Calculated properties

At the PBEsol level, a neutral Ni monovacancy (site 2 of 2) in RuNi3Si8 (space group Fmmm) (24-atom cell, from the pure elements) shows an E_form of 2.42 eV. According to r²SCAN, a neutral Si monovacancy (11-fold site) in Fe2Si3 (space group P-3m1) (30-atom cell, Si-rich) (remark: doubtful: a missing or small moment may come from starting with too little spin, or none) has an E_form of 2.76 eV. At the optB88-vdW level, a neutral I monovacancy (next to 3 K, 2 Na and 1 Tl) in K2NaTlI4 (space group P2/m) (32-atom cell, from the pure elements) (remark: doubtful: it includes the strain energy of another functional's geometry) shows an E_form of 4.53 eV. According to r2SCAN+D4, a neutral Ga antisite on the Al site in Ga3Al2N2P3 (space group I-4m2) (50-atom cell, from the pure elements) has an E_form of 1.02 eV. According to mBEEF, a neutral Ti interstitial in Ti2Se3 (space group P2_1/m) (30-atom cell, Se-rich) (remark: doubtful: it includes the strain energy of another functional's geometry) has an E_form of 2.61 eV. According to optB86b-vdW, a neutral Te monovacancy (next to 2 Mg, 3 Pb and 1 Sn) in MgPb3Sn2Te6 (space group P-1) (36-atom cell, from the pure elements) (remark: doubtful: it includes the strain energy of another functional's geometry) has an E_form of 2.28 eV. At the HSE06 level, a neutral Pd antisite on the Ag site (13-fold site) in Pd2Ag7 (space group P-62m) (27-atom cell, Ag-rich) (remark: doubtful: it includes the strain energy of another functional's geometry) shows an E_form of -0.03 eV. According to r²SCAN, a neutral Al antisite on the Mo site in MoCuAl2 (space group Cmmm) (32-atom cell, from the pure elements) has an E_form of 0.19 eV. At the r²SCAN level, a neutral Sn antisite on the Ge site in Sn3GeSi2 (space group I-4m2) (30-atom cell, from the pure elements) shows an E_form of 0.16 eV. At the HSE06 level, a neutral Be monovacancy in NaBe4As3 (space group P4/mmm) (64-atom cell, from the pure elements) (remark: doubtful: it includes the strain energy of another functional's geometry) shows an E_form of 1.41 eV. According to r2SCAN+SOC, a neutral Zn antisite on the Pd site in Pd2AuZn3 (space group P4/mmm) (24-atom cell, from the pure elements) (remark: doubtful: it includes the strain energy of another functional's geometry) has an E_form of 1.19 eV. At the r2SCAN+SOC level, a neutral Mg antisite on the Sn site in Mg2YSnN (space group P4/mmm) (30-atom cell, from the pure elements) (remark: doubtful: it includes the strain energy of another functional's geometry) shows an E_form of 2.41 eV. At the MS-B86bl level, a neutral O interstitial in TeP2O6F2 (space group P-3) (33-atom cell, from the pure elements) (remark: doubtful: it includes the strain energy of another functional's geometry) shows an E_form of 1.87 eV. According to r2SCAN+SOC, a neutral Ge monovacancy (next to 1 Si and 3 Sn) in Sn2GeSi2 (space group P1) (30-atom cell, from the pure elements) (remark: doubtful: it includes the strain energy of another functional's geometry) has an E_form of 2.30 eV. At the r2SCAN+D3(BJ)+SOC level, a neutral Zn monovacancy in CaZnSbH (space group P3m1) (36-atom cell, from the pure elements) shows an E_form of 1.93 eV. According to r2SCAN+D3(BJ), a neutral S antisite on the Se site (site 1 of 4) in NbWS2Se2 (space group Cm) (24-atom cell, from the pure elements) has an E_form of -0.47 eV. According to r2SCAN+SOC, a neutral Zn vacancy (next to 4 Te) in HgZn4STe4 (space group Cm) (30-atom cell, from the pure elements) (remark: doubtful: it includes the strain energy of another functional's geometry) has an E_form of 2.44 eV. According to HSE06, a neutral Zn vacancy in La5Ru2Zn (space group Fmmm) (32-atom cell, from the pure elements) (remark: doubtful: it includes the strain energy of another functional's geometry) has an E_form of 0.93 eV. At the MACE-MPA-0 (machine-learned potential) level, neutral interstitial B in Sc4Rh2CoPd (space group R-3m) (32-atom cell, from the pure elements) shows an E_form of 0.88 eV. According to r²SCAN, a neutral Sn vacancy in SnGe3 (space group Cmcm) (32-atom cell, Ge-rich) has an E_form of 2.88 eV. According to PET-OMAD-S (machine-learned potential), a neutral N monovacancy (site 2 of 3) in Ta3W2N5 (space group P-6m2) (40-atom cell, from the pure elements) has an E_form of 2.33 eV. According to LDA, a neutral Sb vacancy (site 3 of 7) in In2Ga3Al2Sb7 (space group Imm2) (28-atom cell, from the pure elements) has an E_form of 2.21 eV. At the optB88-vdW level, a neutral Rh antisite on the Cu site (4-fold site) in Rh3Cu3S8 (space group R-3m) (28-atom cell, from the pure elements) (remark: doubtful: it includes the strain energy of another functional's geometry) shows an E_form of -0.09 eV. According to r2SCAN+SOC, a neutral C monovacancy (next to 3 Hf and 3 Ti) in HfTi4Al2C3 (space group R-3m) (40-atom cell, from the pure elements) (remark: doubtful: it includes the strain energy of another functional's geometry) has an E_form of 2.84 eV.